First-principles data

formula	case	method	remark	d_TS(Si–O) of the bond formed in the reaction [Å]	d_TS(H–O) of the bond formed in the reaction [Å]	d_TS(O–H) of the bond cleaved in the reaction [Å]	d_TS(Si–O) of the bond cleaved in the reaction [Å]	lower bound on the imaginary frequency of the transition state [cm⁻¹]	zero-point energy correction to the transition-state energy relative to the separated reactants [eV]
amorphous SiO2 with 4.1 OH per nm²	reaction C4H11O2Si* + H2O → C4H12O3Si + H* at a full inhibitor layer of butyltrihydroxysilane (bound by Si(nBu)(OH)3 + H* → SiC4H11O2* + H2O; 2.8 per nm²), 1.45 nm² cell	r2SCAN+rVV10	one patch of a glass that a learned potential made; the slab has a lower form	1.80	1.53	1.02	2.15	183	0.08